gas-phase reaction SnF2 → SnF + F | a collision-limit estimate on r2SCAN-D4//PBE0-D3(BJ) (remark: not checked against measurements; spin-orbit coupling is treated only roughly) | log10 of an upper bound on the high-pressure rate constant in s⁻¹ (200 °C) -40.1 | log10 of an upper bound on the high-pressure rate constant in s⁻¹ (300 °C) -30.3 | log10 of an upper bound on the high-pressure rate constant in s⁻¹ (400 °C) -23.4
the gas-phase reaction LaCp2(SMe) → LaCp2 + SMe | a collision-limit estimate on PBE0-D3(BJ) (remark: not checked against measurements) | log10 of an upper bound on the high-pressure rate constant in s⁻¹ (200 °C) -21.5 | log10 of an upper bound on the high-pressure rate constant in s⁻¹ (300 °C) -14.6 | log10 of an upper bound on the high-pressure rate constant in s⁻¹ (400 °C) -9.8
gas-phase reaction Pd(dmae)2 → Pd(dmae) + dmae, dmae: 2-dimethylaminoethoxo | a collision-limit estimate on r2SCAN-D4//PBE0-D3(BJ) (remark: not checked against measurements) | log10 of an upper bound on the high-pressure rate constant in s⁻¹ (200 °C) -20.3 | log10 of an upper bound on the high-pressure rate constant in s⁻¹ (300 °C) -12.8 | log10 of an upper bound on the high-pressure rate constant in s⁻¹ (400 °C) -7.6
the gas-phase reaction ZrF4(NH2Me) → ZrF4 + MeNH2 | a collision-limit estimate on ωB97M-V//PBE0-D3(BJ) (remark: not checked against measurements) | log10 of an upper bound on the high-pressure rate constant in s⁻¹ (200 °C) 6.0 | log10 of an upper bound on the high-pressure rate constant in s⁻¹ (300 °C) 8.0 | log10 of an upper bound on the high-pressure rate constant in s⁻¹ (400 °C) 9.4
the gas-phase reaction ReMe(CO)5 → ReMe(CO)4 + CO | a collision-limit estimate on ωB97M-V//PBE0-D3(BJ) (remark: not checked against measurements) | log10 of an upper bound on the high-pressure rate constant in s⁻¹ (200 °C) 2.0 | log10 of an upper bound on the high-pressure rate constant in s⁻¹ (300 °C) 4.9 | log10 of an upper bound on the high-pressure rate constant in s⁻¹ (400 °C) 7.0
gas-phase reaction SiMe3(NHtBu) → SiMe3 + NHtBu | a collision-limit estimate on r2SCAN-D4//PBE0-D3(BJ) (remark: not checked against measurements) | log10 of an upper bound on the high-pressure rate constant in s⁻¹ (200 °C) -23.3 | log10 of an upper bound on the high-pressure rate constant in s⁻¹ (300 °C) -15.7 | log10 of an upper bound on the high-pressure rate constant in s⁻¹ (400 °C) -10.4
gas-phase reaction SiF3(OH) → SiF2(OH) + F | a collision-limit estimate on CCSD(T)//PBE0-D3(BJ) (remark: not checked against measurements) | log10 of an upper bound on the high-pressure rate constant in s⁻¹ (200 °C) -58.0 | log10 of an upper bound on the high-pressure rate constant in s⁻¹ (300 °C) -44.8 | log10 of an upper bound on the high-pressure rate constant in s⁻¹ (400 °C) -35.5
gas-phase reaction [Pb(NEtMe)2]2 → 2 Pb(NEtMe)2 | a collision-limit estimate on ωB97M-V//PBE0-D3(BJ) (remark: not checked against measurements) | log10 of an upper bound on the high-pressure rate constant in s⁻¹ (200 °C) 4.4 | log10 of an upper bound on the high-pressure rate constant in s⁻¹ (300 °C) 7.1 | log10 of an upper bound on the high-pressure rate constant in s⁻¹ (400 °C) 9.0
gas-phase reaction [ZnHBr]2 → 2 ZnHBr | a collision-limit estimate on ωB97M(2)//PBE0-D3(BJ) (remark: not checked against measurements) | log10 of an upper bound on the high-pressure rate constant in s⁻¹ (200 °C) 8.8 | log10 of an upper bound on the high-pressure rate constant in s⁻¹ (300 °C) 10.1 | log10 of an upper bound on the high-pressure rate constant in s⁻¹ (400 °C) 11.1
gas-phase reaction P(OEt)3 → P(OEt)2 + OEt | a collision-limit estimate on PBE0-D3(BJ) (remark: not checked against measurements) | log10 of an upper bound on the high-pressure rate constant in s⁻¹ (200 °C) -19.1 | log10 of an upper bound on the high-pressure rate constant in s⁻¹ (300 °C) -12.1 | log10 of an upper bound on the high-pressure rate constant in s⁻¹ (400 °C) -7.2
gas-phase reaction AlHBr2 → AlBr2 + H | a collision-limit estimate on r2SCAN-D4//PBE0-D3(BJ) (remark: not checked against measurements) | log10 of an upper bound on the high-pressure rate constant in s⁻¹ (200 °C) -19.5 | log10 of an upper bound on the high-pressure rate constant in s⁻¹ (300 °C) -13.2 | log10 of an upper bound on the high-pressure rate constant in s⁻¹ (400 °C) -8.7
gas-phase reaction [B(SiH3)3]2 → 2 B(SiH3)3 | a collision-limit estimate on ωB97M(2)//PBE0-D3(BJ) (remark: not checked against measurements) | log10 of an upper bound on the high-pressure rate constant in s⁻¹ (200 °C) -2.8 | log10 of an upper bound on the high-pressure rate constant in s⁻¹ (300 °C) 1.4 | log10 of an upper bound on the high-pressure rate constant in s⁻¹ (400 °C) 4.3